[PET-OMAD-S (machine-learned potential)] C15 CaAl2: bulk modulus = 54 GPa [measured: bulk modulus = 47 GPa]